Computed values

Within PBEsol (partly with r2SCAN force constants) + T-matrix and Boltzmann transport, a Gd-for-Zn substitution in GaInZnO4 (R3m) (ordered model, charge +1, no free-carrier scattering, 1e20 defects/cm³) (remark: the same calculation in r2SCAN missed its lab check on dopants that give free carriers; the defect's scattering is probably a little low; the real, disordered material conducts heat much less well) is found to have a mean phonon-defect scattering rate from the force-constant change alone (0.5 THz) of 0.089 ns⁻¹, a mean phonon-defect scattering rate from the force-constant change alone (1 THz) of 1.5 ns⁻¹, a mean phonon-defect scattering rate from the force-constant change alone (1.5 THz) of 13 ns⁻¹, a mean phonon-defect scattering rate from the force-constant change alone (2 THz) of 19 ns⁻¹, a mean phonon-defect scattering rate from the force-constant change alone (3 THz) of 60 ns⁻¹ and a mean phonon-defect scattering rate from the force-constant change alone (4 THz) of 22 ns⁻¹.
Within HSE06 (partly with r2SCAN force constants) + T-matrix and Boltzmann transport, Pd on Si's site in 4H-SiC (P63mc) (4H polytype, hexagonal (h) Si site, charge +2, no free-carrier scattering, 1e20 defects/cm³) (remark: the same calculation in r2SCAN missed its lab check on dopants that give free carriers; the defect's scattering is probably a little low; from a small supercell, whose images affect the defect strongly) is found to have a mean phonon-defect scattering rate from the force-constant change alone (2 THz) of 0.17 ns⁻¹, a mean phonon-defect scattering rate from the force-constant change alone (3 THz) of 0.87 ns⁻¹, a mean phonon-defect scattering rate from the force-constant change alone (4 THz) of 3.0 ns⁻¹, a mean phonon-defect scattering rate from the force-constant change alone (6 THz) of 31 ns⁻¹, a mean phonon-defect scattering rate from the force-constant change alone (8 THz) of 140 ns⁻¹ and a mean phonon-defect scattering rate from the force-constant change alone (12 THz) of 79 ns⁻¹.